DFT results

Formula  Space group  Case  Theory  Remark  Result
CoFeBrCl$_4$  C2/m, #12  -  r2SCAN+U+rVV10  -  monolayer total magnetic moment 2 μB per formula unit; vertical distance between the top and bottom atoms of a layer 3.34 Å; center-to-center distance between adjacent layers in the bulk 5.89 Å; minimum interlayer atom–atom distance 3.51 Å
Mg$_2$CdZn$_2$Te$_5$ (100) surface  I$\bar{4}$m2, #119  outermost layer Mg$_2$CdZn$_2$Te$_5$, subsurface Mg$_2$CdZn$_2$Te$_5$, from the bulk band edges  HSE  -  ionization potential 5.9 eV
TbCo2In(101) surface  Pmma  Co-terminated, with In beneath  r²SCAN  -  work function 4.2 eV
Ni$_2$Te$_3$O$_8$ (001) surface  C2/c, #15  outermost layer O, subsurface Te, from the bulk band edges  r2SCAN+U  -  ionization potential 5.8 eV
Rb6InP3S14  C2/c  As on S's site, site 8f at 0.13 0.39 0.24  r2SCAN+rVV10 with HSE06 band edges  -  emission FWHM at room temperature for hole capture in charge state -1 0.40 eV
Be$_{0.375}$Zn$_{0.625}$SiN$_2$  Pna2$_1$, #33  random alloy  HSE  -  calculated E$_g$ (with SOC) 5.68 eV; calculated E$_g$^dir 5.83 eV; calculated bandgap bowing coefficient b 1.67 eV
YAsSe  Pnma  neutral Se vacancy, Se-rich  r²SCAN  -  formation enthalpy 3.5 eV
BaSrAg$_2$P$_2$ (0001) surface  P$\bar{3}$m1, #164  outermost layer a half layer of Ba, subsurface AgP, from the bulk band edges  r2SCAN+rVV10  The ionisation energy lies outside the usual range, so it may be wrong  ionization potential 1.5 eV
CaTaRh$_2$ (100) surface  P4/mmm, #123  outermost layer a half layer of Rh, subsurface CaTa  r²SCAN  -  γ$_{surf}$ 1.7 J/m2
Fe0.25Ti0.75Pt3  Pm-3m  random alloy  r²SCAN  -  average Fe–Pt bond length 2.77 Å; average Ti–Pt bond length 2.76 Å
CdAs$_2$  I4$_1$22, #98  C replacing As  r2SCAN+rVV10 with HSE06 band edges  -  E(0/-) - E$_{VBM}$ 0.01 eV; E$_{CBM}$ - E(0/-) 0.92 eV
Bi$_3$AsTe$_6$  R3m, #160  vacant Bi site, at (0, 0, 0.51), Wyckoff 3a  HSE  -  E(+/3-) - E$_{VBM}$ 0.20 eV; E$_{CBM}$ - E(+/3-) 0.44 eV